When an O atom (bonded to 1 In, 1 Ga and 1 Zn; 2.38 Å from the defect) at interstitial H (charge -1; as H on metal; nearest metals Ga at 1.6 Å, Ga at 2.2 Å, In at 2.2 Å, Ga at 2.8 Å and Zn at 3.0 Å) in amorphous phase of InGaZnO₄ (270 K/ps quench) is calculated with r2SCAN (remark: such values missed their lab check; a learned potential made the glass; usually not the lowest form at this charge), the quadrupole coupling C_Q of ¹⁷O is 5.71 MHz and the field-gradient asymmetry η is 0.33. We ran r2SCAN on an O atom (neighbours In at 2.07 Å (which has 5 O), In at 2.12 Å (6 O), In at 2.23 Å (5 O), In at 2.28 Å (5 O); 2.43 Å from the defect) at an O vacancy (charge +2; the missing O was bonded to 3 In; nearest metals In at 2.1 Å, In at 2.4 Å, In at 2.5 Å, Ga at 3.1 Å and Zn at 3.5 Å) in amorphous phase of In-Ga-Zn-O with 5:1:3 cation stoichiometry (remark: such values missed their lab check; a learned potential made the glass; the sign means little, as η is near 1) and found that its quadrupole coupling C_Q of ¹⁷O is 1.64 MHz and its field-gradient asymmetry η is 0.85. When an O atom (bonded to 2 In and 1 Ga at 1.82 to 2.15 Å) in amorphous phase of In-Ga-Zn-O with 2:2:1 cation stoichiometry (pristine, quenched model 7) is calculated with LAK on r2SCAN geometries (remark: such values missed their lab check; a learned potential made the glass; the sign means little, as η is near 1), the quadrupole coupling C_Q of ¹⁷O is 3.81 MHz. When an O atom (bonded to 3 In and 1 Zn; 2.66 Å from the defect) at interstitial H (charge -1; as H on metal; nearest metals In at 1.9 Å, In at 1.9 Å, In at 2.9 Å, Zn at 3.3 Å and Ga at 3.4 Å) in amorphous phase of In-Ga-Zn-O with 2:1:1 cation stoichiometry is calculated with HSE06 on r2SCAN geometries (remark: such values missed their lab check; a learned potential made the glass; usually not the lowest form at this charge; the sign means little, as η is near 1), the quadrupole coupling C_Q of ¹⁷O is -2.74 MHz. When an O atom (bonded to 1 In, 1 Ga and 1 Zn; 2.85 Å from the defect) at an O vacancy holding two H (charge +2; as one H on metal and a hydroxyl; the missing O was bonded to 1 In, 2 Ga and 1 Zn; nearest metals Ga at 1.7 Å, Ga at 2.2 Å, In at 2.4 Å, Zn at 2.5 Å and Zn at 3.6 Å) in amorphous phase of In-Ga-Zn-O with 1:2:1 cation stoichiometry is calculated with r2SCAN (remark: such values missed their lab check; a learned potential made the glass), the quadrupole coupling C_Q of ¹⁷O is 4.41 MHz and the field-gradient asymmetry η is 0.46. When an O atom (bonded to 1 In, 1 Ga and 1 Zn at 1.84 to 2.05 Å) in amorphous phase of In-Ga-Zn-O with 1:3:2 cation stoichiometry (pristine, quenched model 5) is calculated with LAK on r2SCAN geometries (remark: such values missed their lab check; a learned potential made the glass; the sign means little, as η is near 1), the quadrupole coupling C_Q of ¹⁷O is 4.28 MHz.